Simulation summary

PBEsol+D3(BJ) run on Ca-Y-Sn compound CaYSn2 (P4/mmm) finished: energy of formation = -0.82 eV per atom
DFT-PBEsol run on MoAs2 (molybdenum diarsenide) (C2/m) finished: energy of formation = -0.31 eV per atom
rVV10 run on K4AuBr2Cl (P2/m) (remark: doubtful: it includes the strain energy of another functional's geometry) finished: energy of formation = -1.61 eV per atom
BEEF-vdW run on Sr3BeN2O (P4/mmm) (remark: doubtful: it includes the strain energy of another functional's geometry) finished: energy of formation = -1.41 eV per atom
HSE06+D3(BJ) run on Y6SiC2I6 (C2/m) (remark: doubtful: it includes the strain energy of another functional's geometry) finished: energy of formation = -1.44 eV per atom
PBEsol+D3(BJ) run on AgBC4N4 (silver tetracyanoborate) (P-43m) (remark: doubtful: it includes the strain energy of another functional's geometry) finished: energy of formation = 0.42 eV per atom
r2SCAN+rVV10 run on Cr-Pd compound Cr3Pd7 (C2/m) (remark: not the ground state; doubtful: it includes the strain energy of another functional's geometry) finished: energy of formation = -0.11 eV per atom
DFT-r2SCAN run on La-Rh-Ni-Ga compound LaRhNiGa2 (P4/nmm) finished: energy of formation = -0.75 eV per atom
DFT-r2SCAN run on Y-Sc-Ru-Ni compound Y3ScRu6Ni2 (R3m) finished: energy of formation = -0.38 eV per atom
MACE-MPA-0 (machine-learned potential) run on Ba2Pt6SiAs (R-3m) finished: energy of formation = -0.73 eV per atom
DFT-r2SCAN run on Ti-Ta-Ni compound Ti2TaNi (P4/mmm) finished: energy of formation = -0.18 eV per atom
DFT-HSE06 run on ordered Cd0.25Hg0.75Te (I-42m) finished: energy of formation = -0.35 eV per atom
TM run on orthorhombic lanthanum indate (remark: doubtful: it includes the strain energy of another functional's geometry) finished: energy of formation = -2.67 eV per atom
DFT-HSE06 run on PbF3 (lead fluoride) (Fm-3m) finished: energy of formation = -2.17 eV per atom
DFT-PBEsol run on Pd4BiAs3 (palladium bismuth arsenide) (Imm2) finished: energy of formation = -0.35 eV per atom
MACE-MPA-0 (machine-learned potential) run on Mg4ZrTi3O12 (magnesium zirconium titanium oxide) (P-1) finished: energy of formation = -3.04 eV per atom